First-principles data

- In₃PSb₂ in P3m1, No. 156: PET-OMAD-S (machine-learned potential) C44 18.27 GPa, highest Gamma-point phonon wavenumber of the calculated cell 291.5 cm⁻¹
- Cd₂SiGeN₄ in P3m1, No. 156, 1:1 superlattice: DFT-PBEsol C44 43.99 GPa
- TiTaN2 in P-6m2: PET-MAD-S 1.6 (machine-learned potential) C44 180.1 GPa, highest Gamma-point phonon wavenumber of the calculated cell 697.2 cm⁻¹, Hill-averaged Poisson ratio 0.203, longitudinal sound velocity v_l (polycrystalline) 7.119 km s⁻¹, S-wave velocity of the polycrystalline material 4.344 km s⁻¹, θ_D from elastic constants 662.2 K